Calculated properties

Formula  System  Theory  Remark  Result
In-Zn-O in the amorphous phase (In:Zn at. ratio 1:5)  Zn atom (bonded to 4 O; 3.72 Å from the defect) at an O vacancy (charge 0; the missing O was bonded to 1 In and 3 Zn; nearest metals Zn at 1.7 Å, In at 1.8 Å, Zn at 2.1 Å, Zn at 2.2 Å and Zn at 3.2 Å)  HSE06 on r2SCAN geometries  such values missed their lab check; a learned potential made the glass; includes a lasting rearrangement of the glass  ⁶⁷Zn NQCC (C_Q) 21.1 MHz
monoclinic ZrO₂  substitutional Y on the Zr site adjacent to substitutional C on the O site, charge 0, spin 1/2, on the O site with 3 Zr at a mean 2.09 Å, about C1 symmetry, nucleus: Zr with 6 O at 2.09 to 2.31 Å and 1 C at 2.25 Å, 2.25 Å from the atom with the most spin  PBEsol on HSE06 geometries  the isotropic part is numerically unsure by about 3 MHz; the isotropic part lacks core polarization  isotropic hyperfine parameter a for zirconium-91 8.86 MHz